Simulation summary

P63/mmc C(0001) on Pmn21 AgCd2GaS4(100) was studied in r2SCAN+rVV10 with HSE06 band edges (remark: this method failed a lab check: a barrier's change between two metals on one substrate), where its n-SBH equals 0.39 eV and its p-SBH equals 1.84 eV.

Pt₂Si(101) on an As₂Te₃(001) substrate was studied in r2SCAN+rVV10 (remark: this method failed a lab check: work of separation), where its work of separation equals 1.09 J m⁻².

Pd₄Se(100) on a RbLuSe₂(101̄4) substrate was studied in r2SCAN+rVV10, where its minimum interfacial distance equals 2.46 Å and its dipole-induced potential shift at the interface equals 1.37 eV.

Within r2SCAN+rVV10, Fm-3m TbAs(100) on R-3m Ba3As2O8(0001) is found to have a minimum interfacial distance of 2.28 Å and a dipole-induced potential shift at the interface of 2.61 eV.

Within HSE06 with spin–orbit coupling, In0.0625Al0.9375N/In0.0625Al0.8125Ga0.125N on AlN(10−10) (remark: this method failed a lab check: barrier for holes) is found to have a valence band offset of In₀.₀₆₂₅Al₀.₉₃₇₅N with respect to In₀.₀₆₂₅Al₀.₈₁₂₅Ga₀.₁₂₅N of -0.106 eV.

the AlGaN₂(010) [wurtzite (10-10)]/CaSnF₆(112̄0) interface was studied in r2SCAN+rVV10 with HSE06 band edges, where its valence band offset of AlGaN₂ with respect to CaSnF₆ equals 4.27 eV and its conduction band offset of AlGaN₂ with respect to CaSnF₆ equals 0.69 eV.

Fm-3m Cu(100) on P-3m1 CaMg2N2(0001) was studied in r2SCAN+rVV10, where its minimum interfacial distance equals 2.19 Å and its dipole-induced potential shift at the interface equals 1.99 eV.

Ir₃Pb on top of a-HfO₂ was studied in r2SCAN with HSE06 band edges (remark: a learned potential made the glass; doubtful), where its p-SBH equals 3.495 eV.